Simulation summary

Within r2SCAN, substitutional vanadium on the Nb site in ferroelectric NbLiO3 (space group R3c) is found to have a nearest-neighbour V–O distance, charge state -3 of 1.98 Å and a displacement of V from the lattice site in charge state -3 of 0.15 Å.

Within r2SCAN, vanadium (V, which isn't a vacancy) on Pb's site in PbZrO3 (space group Pbam) (on the 4h site with 8 O neighbours at a mean 2.73 Å) is found to have a nearest-neighbour V–O distance, charge state +3 of 1.61 Å, a displacement of V from the lattice site in charge state +3 of 1.02 Å, a nearest-neighbour V–O distance, charge state +2 of 1.81 Å, a displacement of V from the lattice site in charge state +2 of 0.61 Å, a nearest-neighbour V–O distance, charge state +1 of 1.94 Å and a displacement of V from the lattice site in charge state +1 of 0.55 Å.